amorphous InGaZnO4 (cooled at 270 K/ps), O atom (neighbours Ga at 1.87 Å (which has 4 O), Ga at 2.04 Å (5 O), Zn at 2.24 Å (5 O), In at 2.25 Å (6 O), Zn at 2.48 Å (3 O); 3.72 Å from the defect) at an O vacancy (charge 0; the missing O was bonded to 1 In and 2 Zn; nearest metals Zn at 1.4 Å, In at 1.7 Å, Zn at 1.8 Å, In at 3.2 Å and Zn at 3.5 Å) by HSE06 on r²SCAN geometries (remark: such values missed their lab check; a learned potential made the glass; the structure isn't a minimum in HSE06) -> ¹⁷O quadrupolar coupling constant C_Q 3.88 MHz, EFG tensor asymmetry 0.47